InAl4P4As (R3m)
functional: HSE06
computed largest energy gap near the Fermi level: 1.926 eV
computed occupied-unoccupied gap: 1.926 eV

wolframite NbInO4, Ir at the Nb position, 1 in 4
functional: PBEsol
remark: doubtful
computed largest energy gap near the Fermi level: 1.295 eV